With HSE06, we obtain for Sn on P's site in zinc-blende GaP (space group F-43m) (charge 0, spin 1/2, about C1 symmetry, nucleus: P with 4 Ga at 2.35 to 2.37 Å, 3.84 Å from the atom with the most spin) (remark: the isotropic part lacks core polarization) an A_iso(³¹P) of 34.4 MHz and a ³¹P anisotropic hyperfine coupling constant b (A∥ = a + 2b) of 16.1 MHz.
With HSE06, we obtain for a P-on-In antisite adjacent to a P-on-In antisite in zinc-blende InP (charge +1, spin 1/2, about C1 symmetry, nucleus: P with 4 In at 2.56 to 2.59 Å, 4.21 Å from the atom with the most spin) (remark: this charge is never the stable one; the isotropic part lacks core polarization) an A_iso(³¹P) of 95.1 MHz and a ³¹P anisotropic hyperfine coupling constant b (A∥ = a + 2b) of 7.93 MHz.